First-principles data

With r2SCAN+rVV10, we obtain for Ti on free-standing pristine graphene under +6% biaxial strain (tensile) (at the saddle point for penetration through the sheet) an atom–sheet distance, measured from the sheet's mid-plane of 0.15 Å, a QB(Ti) of 1.67 e, a local magnetic moment on the Ti atom from Hirshfeld partitioning of 0.66 Bohr magnetons, a net spin moment of 2 Bohr magnetons, a shortest Ti-C distance of 1.95 Å and an E_def(sheet) of 10.24 eV.
With r2SCAN+rVV10, we obtain for Ru adatom on free-standing 1L 1H-WSe2 with a WSe6 nanopore (one W and all six Se bonded to it absent) (in its adsorbed configuration) (remark: this method missed its lab check) an atom–sheet distance, measured from the sheet's mid-plane of 0.00 Å.
Calculations on Co on free-standing graphene with a 21.8° tilt GB (5-7 defects) (in its adsorbed configuration) with r2SCAN+rVV10 (remark: this method missed its lab check) yield an atom–sheet distance, measured from the sheet's mid-plane of 1.71 Å.
Calculations on one Hf atom on free-standing monolayer 1H-WS2 with two S vacancies, one in each face and as close as they can be (where it lands) with r2SCAN+rVV10 (remark: this method missed its lab check) yield an atom–sheet distance, measured from the sheet's mid-plane of 1.99 Å.
Calculations on one gold atom on an unsupported, defect-free monolayer of 1T-TiS2 (in its adsorbed configuration) with r2SCAN+rVV10 (remark: this method missed its lab check) yield an atom–sheet distance, measured from the sheet's mid-plane of 2.12 Å.
With r2SCAN+rVV10, we obtain for one Pt atom on free-standing graphene with a divacancy rebuilt as three pentagons and three heptagons (at the transition state for passing through) an atom–sheet distance, measured from the sheet's mid-plane of 0.30 Å, a QB(Pt) of 0.57 e, a local magnetic moment on the Pt atom from Hirshfeld partitioning of 0.00 Bohr magnetons, a net spin moment of 0 Bohr magnetons, a shortest Pt-C distance of 1.95 Å and an E_def(sheet) of 9.61 eV.
Calculations on one Ne atom on free-standing monolayer h-BN with a four-atom hole (one N and its three neighbours) whose 6 rim atoms are replaced by O (at the transition state for permeation) with r2SCAN+rVV10 yield a distance along the surface normal from the sheet mid-plane of 0.00 Å, a lateral distance from the defect center of 0.00 Å, a Bader effective charge of Ne of -0.02 e, a shortest guest–sheet Ne–O distance of 2.57 Å, a hole enlargement (displacement away from the guest in the sheet plane, averaged over the nearest atoms) of 0.01 Å and a max. atomic displacement (sheet) of 0.01 Å.
Calculations on Li on free-standing 1L h-BN with a V_B under +6% biaxial strain (tensile) (in its adsorbed configuration) with r2SCAN+rVV10 (remark: this method missed its lab check) yield an atom–sheet distance, measured from the sheet's mid-plane of 1.00 Å.
With r2SCAN+rVV10, we obtain for isolated Li atom on substrate-free 1H-WS2 single layer with two side-by-side through-thickness S divacancies (in its adsorbed configuration) (remark: this method missed its lab check) an atom–sheet distance, measured from the sheet's mid-plane of 2.46 Å.
With r2SCAN+rVV10, we obtain for one Mo atom on free-standing pristine monolayer 1T-SnS2 (where it lands) (remark: this method missed its lab check) an atom–sheet distance, measured from the sheet's mid-plane of 2.29 Å.
With r2SCAN+rVV10, we obtain for one Ni atom on free-standing monolayer 1H-MoTe2 with two Te vacancies, one in each face and as close as they can be (at the transition state for passing through) an atom–sheet distance, measured from the sheet's mid-plane of 1.17 Å, a QB(Ni) of -0.35 e, a local magnetic moment on the Ni atom from Hirshfeld partitioning of 0.47 Bohr magnetons, a net spin moment of 0 Bohr magnetons, a shortest Ni-Mo distance of 2.36 Å and an E_def(sheet) of 1.59 eV.
With r2SCAN+rVV10, we obtain for isolated Ta atom on substrate-free 1T-SnS2 single layer with a cross-layer S vacancy pair on nearest-neighbour top and bottom sites (at the lowest-energy site) (remark: a lower state that displaces an atom of the sheet isn't counted) an atom–sheet distance, measured from the sheet's mid-plane of 1.31 Å, a QB(Ta) of 1.39 e, a local magnetic moment on the Ta atom from Hirshfeld partitioning of 0.69 Bohr magnetons, a net spin moment of 1 Bohr magnetons, a shortest Ta-S distance of 2.28 Å and a shortest Ta-Sn distance of 2.69 Å.
With r2SCAN+rVV10, we obtain for one Cu atom on free-standing pristine monolayer 1H-WSe2, at 2% biaxial tension (at the saddle point for penetration through the sheet) an atom–sheet distance, measured from the sheet's mid-plane of 0.00 Å, a QB(Cu) of 0.09 e, a local magnetic moment on the Cu atom from Hirshfeld partitioning of 0.12 Bohr magnetons, a net spin moment of 1 Bohr magnetons, a shortest Cu-W distance of 2.31 Å and a shortest Cu-Se distance of 2.51 Å.
With r2SCAN+rVV10, we obtain for one Xe atom on free-standing graphene with a ten-atom hole (two fused rings) whose 8 rim atoms each carry one H (at the transition state for passing through) a distance along the surface normal from the sheet mid-plane of 0.01 Å, a lateral distance from the defect center of 0.00 Å, a Bader effective charge of Xe of 0.04 e, a shortest guest–sheet Xe–H distance of 2.72 Å, a shortest guest–sheet Xe–C distance of 3.40 Å and a hole enlargement (displacement away from the guest in the sheet plane, averaged over the nearest atoms) of 0.09 Å.
With r2SCAN+rVV10, we obtain for one Hf atom on free-standing pristine monolayer InSe (at the transition state for passing through) an atom–sheet distance, measured from the sheet's mid-plane of 0.00 Å, a QB(Hf) of 1.46 e, a local magnetic moment on the Hf atom from Hirshfeld partitioning of 0.00 Bohr magnetons, a net spin moment of 0 Bohr magnetons, a shortest Hf-Se distance of 2.68 Å and a shortest Hf-In distance of 2.82 Å.
With r2SCAN+rVV10, we obtain for isolated Pt atom on substrate-free 1T-TiS2 single layer with a cross-layer S vacancy pair on nearest-neighbour top and bottom sites (at the saddle point for penetration through the sheet) an atom–sheet distance, measured from the sheet's mid-plane of 0.86 Å, a QB(Pt) of -0.47 e, a local magnetic moment on the Pt atom from Hirshfeld partitioning of 0.22 Bohr magnetons, a net spin moment of 1.99 Bohr magnetons, a shortest Pt-Ti distance of 2.45 Å and a shortest Pt-S distance of 2.49 Å.
Calculations on one He atom on free-standing monolayer 1H-MoS2 with one Mo vacancy (physisorbed) with r2SCAN+rVV10 yield a distance along the surface normal from the sheet mid-plane of 4.71 Å, a lateral distance from the defect center of 0.01 Å, a Bader effective charge of He of 0.00 e, a shortest guest–sheet He–S distance of 3.67 Å, a max. atomic displacement (sheet) of 0.00 Å and a total magnetic moment of 0.00 Bohr magnetons.
With r2SCAN+rVV10, we obtain for one manganese atom on an unsupported, defect-free monolayer of 1T-HfS2 (in its adsorbed configuration) (remark: this method missed its lab check) an atom–sheet distance, measured from the sheet's mid-plane of 2.25 Å.
Calculations on one chromium atom on an unsupported, defect-free monolayer of 1T-ZrS2 (in its adsorbed configuration) with r2SCAN+rVV10 (remark: this method missed its lab check) yield an atom–sheet distance, measured from the sheet's mid-plane of 2.28 Å.
Calculations on one Ir atom on free-standing graphene with a divacancy whose 4 rim atoms are replaced by N (where it lands) with r2SCAN+rVV10 (remark: this method missed its lab check) yield an atom–sheet distance, measured from the sheet's mid-plane of 0.01 Å.
Calculations on single Pt atom on freestanding pristine monolayer 1H-NbS2 (in its adsorbed configuration) with rev-vdW-DF2 (remark: the same calculation in r2SCAN+rVV10 missed its lab check) yield an atom–sheet distance, measured from the sheet's mid-plane of 2.73 Å.
Calculations on a single Cr atom on free-standing graphene with an O-doped divacancy (4 rim C atoms replaced by O) (at the saddle point for penetration through the sheet) with r2SCAN+rVV10 yield an atom–sheet distance, measured from the sheet's mid-plane of 0.00 Å, a QB(Cr) of 1.45 e, a shortest Cr-O distance of 1.93 Å and an E_def(sheet) of 0.78 eV.
With r2SCAN+rVV10, we obtain for isolated Ni atom on substrate-free 1H-WSe2 single layer with two side-by-side through-thickness Se divacancies (in its adsorbed configuration) (remark: this method missed its lab check) an atom–sheet distance, measured from the sheet's mid-plane of 1.72 Å.
With r2SCAN+rVV10, we obtain for one V atom on free-standing graphene with a divacancy whose 4 rim atoms are replaced by O (where it lands) (remark: this method missed its lab check) an atom–sheet distance, measured from the sheet's mid-plane of 0.51 Å.
Calculations on lone manganese atom on a free-standing one-layer 1H-MoSe2 membrane with one vacant Se column (two Se atoms missing) (at the saddle point for penetration through the sheet) with r2SCAN+rVV10 (remark: the top is a crossing of two electronic states) yield an atom–sheet distance, measured from the sheet's mid-plane of 0.38 Å, a QB(Mn) of 0.41 e, a local magnetic moment on the Mn atom from Hirshfeld partitioning of 2.89 Bohr magnetons, a net spin moment of 1 Bohr magnetons, a shortest Mn-Mo distance of 2.28 Å and a shortest Mn-Se distance of 2.49 Å.
Calculations on single W atom on suspended 1H-MoS2 monolayer with a nearest opposite-face pair of S vacancies at 4% biaxial tension (in its adsorbed configuration) with r2SCAN+rVV10 (remark: this method missed its lab check) yield an atom–sheet distance, measured from the sheet's mid-plane of 1.30 Å.
With r2SCAN+rVV10, we obtain for one Re atom on free-standing pristine monolayer 1T-PtS2 (where it lands) (remark: this method missed its lab check) an atom–sheet distance, measured from the sheet's mid-plane of 0.40 Å.
With r2SCAN+rVV10, we obtain for one Li atom on free-standing graphene with a six-atom hole (one ring) whose 6 rim atoms are replaced by O (where it lands) (remark: this method missed its lab check) an atom–sheet distance, measured from the sheet's mid-plane of 0.00 Å.
With r2SCAN+rVV10, we obtain for one zirconium atom on an unsupported, defect-free monolayer of 1T-PtS2 (at the saddle point for penetration through the sheet) an atom–sheet distance, measured from the sheet's mid-plane of 0.00 Å, a QB(Zr) of 2.11 e, a local magnetic moment on the Zr atom from Hirshfeld partitioning of 0.00 Bohr magnetons, a net spin moment of 0 Bohr magnetons, a shortest Zr-S distance of 2.48 Å and a shortest Zr-Pt distance of 2.56 Å.
Calculations on one Au atom on free-standing monolayer h-BN with a single B vacancy, at 6% biaxial tension (where it lands) with r2SCAN+rVV10 (remark: this method missed its lab check) yield an atom–sheet distance, measured from the sheet's mid-plane of 0.81 Å.
With r2SCAN+rVV10, we obtain for one Kr atom on free-standing graphene with a six-atom hole (one ring) (at the transition state for permeation) a distance along the surface normal from the sheet mid-plane of 0.01 Å, a lateral distance from the defect center of 0.00 Å, a Bader effective charge of Kr of 0.07 e, a shortest guest–sheet Kr–C distance of 2.94 Å, a hole enlargement (displacement away from the guest in the sheet plane, averaged over the nearest atoms) of 0.02 Å and a max. atomic displacement (sheet) of 0.02 Å.
With rev-vdW-DF2, we obtain for one W atom on free-standing monolayer 1H-TaS2 with two S vacancies, one in each face and as close as they can be (at the transition state for passing through) an atom–sheet distance, measured from the sheet's mid-plane of 0.32 Å, a QB(W) of 0.21 e, a local magnetic moment on the W atom from Hirshfeld partitioning of 0.00 Bohr magnetons, a net spin moment of 0 Bohr magnetons, a shortest W-S distance of 2.48 Å and a shortest W-Ta distance of 2.48 Å.